Simulation summary

According to r2SCAN, Ga4Sb3P in P-43m (remark: doubtful: the gap is so narrow that the bands may be crossed or inverted) has a calculated band-gap energy of 0.14 eV.
At the HSE06 level, tetragonal SnSi<sub>2</sub>Ge<sub>3</sub> in I-4m2 (+1% biaxial strain in the (001) plane) shows a calculated band-gap energy of 0.78 eV.
According to PBE0, monoclinic MgScGaSnN<sub>4</sub> in Pm has a calculated band-gap energy of 3.18 eV.
At the AM05 level, hexagonal SrAlSi in P-6m2 shows a calculated band-gap energy of 0.00 eV. When SrAlSi (phase not stated) is measured, the band gap is 0 eV (a metal, no gap).
At the mBJ level, LiGeNO in Pca21 (on the lattice of LiSiNO) shows a calculated band-gap energy of 5.31 eV.
At the r2SCAN level, Pt3PdSiGe3 in Pm (on the lattice of Pt3NiSiGe3) shows a calculated band-gap energy of 0.00 eV.
According to HSE06, trigonal ordered Ge<sub>0.25</sub>Si<sub>0.75</sub> in P3m1 (at 8 GPa) has a calculated band-gap energy of 0.76 eV.
At the LDA level, a sheet of BiSbSeTe2 shows a calculated band-gap energy of 0.69 eV.